Simulation summary

When YCuAl in P6̄2m is calculated with DFT-r2SCAN, the bulk modulus is 88 GPa.

When LiPdCd₃ in Cmcm is calculated with DFT-r2SCAN, the shear modulus is 21 GPa and the Young's modulus is 58 GPa.

We ran r2SCAN+rVV10 on In₇IrSe₂₀ in P1 and found that its formation energy is -0.37 eV/atom.

When La₂GaN₃ in C2/c is calculated with DFT-HSE06, the calculated band gap is 2.64 eV.

When NaZr₃Te₆ in P3̄m1 is calculated with rev-vdW-DF2, the magnetic moment is 0.00 μB/atom.

We ran r2SCAN+rVV10 on In2HfBr6 in R-3 and found that its volume is 31.5 Å³/atom.

When Ca₃RhSn₃ in C2/m is calculated with DFT-r2SCAN, the volume is 26.8 Å³/atom.

We ran DFT-r2SCAN on Mg5SeS4 in I4/mmm and found that its shear modulus is 55 GPa and its Young's modulus is 132 GPa.

We ran DFT-r2SCAN on LaGaOSe₂ in Pca2₁ and found that its density is 5.76 g/cm³, its energy above competing phases is -12 meV/atom and its cohesive energy is 4.99 eV/atom.

We ran DFT-HSE06 on Y6Pd2C in C2/m and found that its calculated band gap is 0.00 eV.

When the (105) surface of BaMg₂O₃ in Immm is calculated with DFT-r2SCAN, the surface energy is 1.12 J/m2.

When scandium sesquioxide (Sc₂O₃) in R3̄c is calculated with DFT-r2SCAN, the magnetic moment is 0.00 μB/atom.

When Rb₃(CO₃)₂ in Pnnm is calculated with DFT-r2SCAN, the density is 2.92 g/cm³, the energy above competing phases is 44 meV/atom, the cohesive energy is 4.82 eV/atom and the states at Fermi level is 0.86 per eV per atom.

When the (010) surface of Gd₂Al₃ in Fdd2 is calculated with DFT-r2SCAN, the work function is 3.36 eV.

We ran DFT-r2SCAN on the (100) surface of olivine-type Mg₂SnSe₄ and found that its ionization potential is 6.49 eV.

We ran RPBE on the (10-10) surface of Cu10Sn3 in P63/m and found that its adsorption energy of O by RPBE is 0.831 eV, its adsorption energy of OOH by RPBE is 3.51 eV and its adsorption energy of O less that of OOH by RPBE is -2.68 eV.